DFT results

Formula & Space group & Functional & Remark & Result \\
\hline
S2 Sn1 & Fd-3m, no. 227 & GGA-PBEsol & - & harmonic mean of the directional hole effective masses 0.799 m_e \\
Ge1 I1 O6 Sc1 & P312, no. 149 & r²SCAN & doubtful: the cell's symmetry or starting geometry may have kept it from a lower structure & harmonic mean of the directional hole effective masses 0.610 m_e; median of the energy distribution of optical transitions 7.132 eV \\